DFT results

* NiCr2B2 (space group #71): MACE-MPA-0 (machine-learned potential) bulk modulus 275 GPa
* SnZrSi2O8 (space group #82), 1 + 1 superlattice: rigid-ion Morse (force field) bulk modulus 232 GPa
* MoCrGe2O4 (space group #166), 1 + 1 superlattice: PET-OMat-S (machine-learned potential) (remark: doubtful: it relaxed to a cell whose proportions differ from the given one's by over 8%) bulk modulus 107 GPa
* BiCs2SbS4 (space group #160), 1 + 1 superlattice: PET-OMAD-S (machine-learned potential) bulk modulus 38 GPa
* GaFeCr2 (space group #71): SevenNet-0 (machine-learned potential) bulk modulus 224 GPa
* Co2Fe3Mn3 (space group #11), 2 + 2 superlattice: PET-OMat-S (machine-learned potential) bulk modulus 169 GPa
* TlZn2Ta (space group #123): SevenNet-l3i5 (machine-learned potential) bulk modulus 95 GPa
* Mg2Pd3Au3 (space group Pmm2), 1 + 1 superlattice: PET-OMat-S (machine-learned potential) bulk modulus 118 GPa